4H-SiC (P63mc), Be on Si's site next to Sc on Si's site, 4H polytype, charge -1, C1 symmetry; RPBE at r²SCAN's lattice (remark: the structure may be metastable in r2SCAN; the structure changed as it relaxed); ⟨d(Be–C)⟩ (defect Be, 3 neighbors, 96-site cell, 1 k-point) 1.803 angstrom